{"formula": "Nb₂SnF₁₁", "sg": "Ibam", "xc": "r2SCAN", "electron occupation of the 5s subshell per tin atom": 1.9, "normalized first moment of the occupied Sn 5s projected density of states about EF [eV]": -5.26, "electron occupation of the 5p subshell per tin atom": 0.6, "normalized first moment of the occupied Sn 5p projected density of states about EF [eV]": -7.87, "electron occupation of the 4d subshell per niobium atom": 2.3, "normalized first moment of the occupied Nb 4d projected density of states about EF [eV]": -7.34}
{"formula": "Co3Si7", "sg": "Im-3m", "xc": "r2SCAN", "average volume of cobalt atoms by Bader partitioning [Å^3]": 12.8, "average volume of silicon atoms by Bader partitioning [Å^3]": 12.2}
{"formula": "PbAu2Cl8", "sg": "I422", "xc": "r2SCAN+rVV10", "electron effective mass in the ab plane [m_e]": 1.9, "electron mass parallel to the c-axis [m_e]": 0.50}
{"formula": "AuLa₃SiSe₇", "sg": "P6₃", "xc": "r2SCAN+rVV10 shifted to the HSE06 gap", "refractive index extrapolated to infinite wavelength": 2.79, "electronic part of the relative permittivity (εel)": 7.76, "index of refraction at 589 nm": 3.05, "optical anisotropy Δn in the long-wavelength limit": 0.093, "Δn(589 nm)": 0.127, "direct-transition absorption onset at α = 1 × 10⁴ cm⁻¹ [eV]": 2.67}
{"formula": "Ga₄AuIr₃Y₂", "sg": "P4̄m2", "xc": "r2SCAN", "real part of the dielectric function at 633 nm": -3.6, "imaginary relative permittivity (2nk) at 633 nm": 16}
{"formula": "SnIn₅Ca₂", "sg": "Pbam", "xc": "r2SCAN", "shear modulus [GPa]": 21.0, "elastic modulus (E) [GPa]": 54.3, "Poisson's ratio ν": 0.29, "ρ_calc [g cm⁻³]": 6.20, "inverse volume compressibility [GPa]": 43.5, "A^U": 0.19}
{"formula": "SnInF₇", "sg": "P2₁/c", "xc": "r2SCAN", "electron effective mass me* at 5° from the (001) normal [m_e]": 0.42, "effective electron mass at 5° to the a direction [m_e]": 0.43, "b-axis electron effective mass [m_e]": 0.45}
{"formula": "PdRu₃Zr₄", "sg": "Pmmm", "xc": "r2SCAN", "electron occupation of the 4d subshell per zirconium atom": 2.9, "normalized first moment of the occupied Zr 4d projected density of states about EF [eV]": -2.87, "electron occupation of the 4d subshell per ruthenium atom": 7.4, "normalized first moment of the occupied Ru 4d projected density of states about EF [eV]": -2.76, "electron occupation of the 4d subshell per palladium atom": 9.2, "normalized first moment of the occupied Pd 4d projected density of states about EF [eV]": -4.04}
{"formula": "Y₈CP₃Te₄", "sg": "R3̄m", "xc": "r2SCAN+rVV10", "density of states at the Fermi level with spin-orbit coupling [per eV per atom]": 0.35}
{"formula": "Sn₈TiLa₄", "sg": "Pmm2", "xc": "r2SCAN", "electron occupation of the 5s subshell per tin atom": 1.4, "normalized first moment of the occupied Sn 5s projected density of states about EF [eV]": -7.09, "electron occupation of the 5p subshell per tin atom": 2.6, "normalized first moment of the occupied Sn 5p projected density of states about EF [eV]": -2.12}
{"formula": "V2Ir3Al", "sg": "P4/mmm", "xc": "r2SCAN", "normalized volume derivative of the magnetic moment, (V/M)(dM/dV)": 6.00, "inverse volume compressibility [GPa]": 257}
{"formula": "Sr3Al2Ge2", "sg": "C2/m", "xc": "r2SCAN", "unsigned quadrupole coupling constant (QCC) of Ge [MHz]": 59.2, "highest-frequency Ge NQR line [MHz]": 9.85}
{"formula": "ZnCuCl₄", "sg": "P1̄", "xc": "r2SCAN+rVV10 shifted to the HSE06 gap", "real part of the refractive index at 589 nm with the electric field 47° off the a axis": 1.80, "refractive index at 51° from [001] at a wavelength of 589 nm": 1.99, "refractive index at 589 nm in a direction 32° from the b axis": 2.13}
{"formula": "C₁₄H₁₄CuN₂O₆", "sg": "P1̄", "xc": "r2SCAN+rVV10", "electron occupation of the 2p subshell per carbon atom": 2.5, "occupied C 2p band center relative to the valence band maximum [eV]": -5.96, "electron occupation of the 2p subshell per oxygen atom": 4.7, "occupied O 2p band center relative to the valence band maximum [eV]": -4.55}
{"formula": "VRu", "sg": "Pmma", "xc": "r2SCAN", "mean Bader charge on vanadium atoms [e]": 1.09, "mean Bader charge on ruthenium atoms [e]": -1.09}
{"formula": "NiCr₂Ti₃P₆O₂₄", "sg": "P1", "xc": "HSE06", "highest Cr on-site moment magnitude within atom-centered spheres [μ_B]": 3.27, "highest Ni on-site moment magnitude within atom-centered spheres [μ_B]": 1.74}